Calculated properties

near-interface oxygen vacancy in a-ZrO$_2$/a-Al$_2$O$_3$, layer: amorphous ZrO$_2$, distance from interface 2: 5.6 Å, bonded atoms: 3 Zr
functional: DFT-HSE06
remark: one site in one model; a nearby site is lower; a lower state of another sort isn't counted; the defect moves or rebonds away from this site; includes a wider rearrangement of the stack; not converged with the cell's size; a lower structure may be missing; this method missed its lab check; includes rebonding
vertical defect level above the valence band edge of amorphous ZrO$_2$, charge state +2 to +1: 4.99 eV
structural relaxation energy after vertical charging, q = +2 to q = +1: 1.88 eV
vertical defect level above the valence band edge of amorphous ZrO$_2$, charge state +1 to +2: 2.32 eV
structural relaxation energy after vertical charging, q = +1 to q = +2: 0.79 eV
ΔQ (+2/+1): 23.9 amu^½ Å

near-interface oxygen vacancy in a-ZrO$_2$/a-SiO$_2$, layer: amorphous SiO$_2$, distance from interface 1: 3.1 Å, bonded atoms: 2 Si
functional: DFT-HSE06
remark: one site in one model; a metastable level; this method missed its lab check; includes rebonding
vertical defect level above the valence band edge of amorphous ZrO$_2$, charge state +1 to +2: 0.94 eV
structural relaxation energy after vertical charging, q = +1 to q = +2: 2.37 eV
ΔQ (+2/+1): 14.1 amu^½ Å